Computed values

VMo₄STe₉ [Cm] by PET-OMat-S (machine-learned potential) (remark: doubtful: it includes the strain energy of another functional's geometry) -> E_form -0.3 eV per atom
AlIn₃N₃As [P3m1] by DFT-PBEsol -> E_form -0.2 eV per atom
Fe₂TaB₄ [Immm] by DFT-r2SCAN (remark: doubtful: it includes the strain energy of another functional's geometry) -> E_form -0.4 eV per atom
MgIr₂Sc₄ [R3̄m] by DFT-PBEsol -> E_form -0.6 eV per atom
La₂P [I4/mmm] by DFT-PBEsol -> E_form -1.0 eV per atom
AlAg₄ [R3̄m] by AM05 (remark: doubtful: it includes the strain energy of another functional's geometry) -> E_form 0.0 eV per atom
AuBiO2 [P21/m] by HSE06+D3(BJ) (remark: doubtful: it includes the strain energy of another functional's geometry) -> E_form -0.7 eV per atom
cubic Mn₇CaO₁₂ by DFT-r2SCAN (remark: not the ground state) -> E_form -2.3 eV per atom
Ni₂PdNbSi₄ [Pm] by DFT-PBEsol -> E_form -0.5 eV per atom
Mg2YAsO6 [R3] by SevenNet-l3i5 (machine-learned potential) -> E_form -2.4 eV per atom
WTaAs₂ [Imm2] by DFT-r2SCAN -> E_form -0.3 eV per atom
TaZr₂HfTe₈ [C2/m] by rev-vdW-DF2 -> E_form -0.7 eV per atom
Al₅H₉ [I4mm] by r²SCAN+D3(BJ) -> E_form 0.2 eV per atom
Mn₂P [I4/mcm] by AM05 (remark: doubtful: it includes the strain energy of another functional's geometry) -> E_form -0.4 eV per atom
LaZnSrBaTe₄ [P2/m] by PET-OMat-S (machine-learned potential) -> E_form -1.3 eV per atom
Mg₄CsPAs₂ [P4/mmm] by AM05 -> E_form -0.7 eV per atom